{"formula": "reaction Zr(C2H4)Cp2Cl* → ZrCp2Cl* + C2H4* on Al-terminated D023-ZrAl3(110)", "xc": "rev-vdW-DF2", "remark": "this method puts whole depositions too far uphill", "reaction energy relative to isolated adsorbed species, without coadsorbate interactions [eV]": -0.50}
{"formula": "the reaction HCHO* → HCO* + H* on Mo(110) precovered with 6.2 Br per nm²", "case": "1.12 nm² cell", "xc": "r2SCAN+rVV10//rev-vdW-DF2", "remark": "not checked against measurements", "reaction energy relative to isolated adsorbed species, without coadsorbate interactions [eV]": -0.83}
{"formula": "Ir(C2H4)2* fragmentation step giving Ir(C2H4)* + C2H4* on an Ir(100) slab", "xc": "rev-vdW-DF2", "remark": "this method puts whole depositions too far uphill; a bond is so stretched that an adsorbate may be little more than its pieces", "reaction energy relative to isolated adsorbed species, without coadsorbate interactions [eV]": -0.24}
{"formula": "the reaction Al(iPr-amd)(C2H5)* → Al(C2H5)* + iPr-amd* on Al/Cu-terminated η2-CuAl(001) (axes b < c < a)", "case": "iPr-amd: N,N'-diisopropylacetamidinate", "xc": "rev-vdW-DF2", "remark": "this method puts whole depositions too far uphill", "reaction energy relative to isolated adsorbed species, without coadsorbate interactions [eV]": 0.40}